DFT results

Within HSE, monoclinic K3MoO4(OH) in Cc is found to have a calculated smallest direct band-gap energy Eg,dir of 5.20 eV.

orthorhombic RbBi2F7 in Pmmn (NSP calculation) was studied in r²SCAN, where its volume per atom equals 18.0 Å³ per atom.

hexagonal 4H-SiC with Al at a doping level of 10^18.34 cm⁻³ (growth conditions: 1500 °C, anion share 1) was studied in our DFT code (r²SCAN), where its log₁₀ of the hole density in cm⁻³ equals 17.71 and its solute supersaturation Δμ equals -1.05 eV.

Within HSE, rhombohedral LaInS2 in R-3m is found to have a calculated smallest direct band-gap energy Eg,dir of 2.57 eV.

monoclinic Cu2ScAlO4 in C2/m was studied in r²SCAN, where its net magnetic moment μ equals 0.00 Bohr magnetons per atom.

As on the Se site (As_Se) in orthorhombic LiAlSe2 in Pna21 was studied in r²SCAN, against HSE06's band edges, where its deepest defect level measured from the nearest band edge equals 1.78 eV, its EC − ED equals 3.27 eV and its dopant acceptor ionisation energy (Ea − Ev) equals 1.78 eV.

Within VASP (PBE), the HKMG stack (TaC gate, 1.8 nm HfO2 HK, 0.7 nm SiO2 IL, O plane containing 3 N) is found to have a threshold voltage Vth of 0.114 V, a decimal logarithm of the gate-oxide leakage current density of -3.08 A/cm² and a Φm,eff of 4.32 eV.

orthorhombic NaGe3P3 in Pmc21 was studied in r²SCAN, where its formation energy per atom equals -0.22 eV/atom.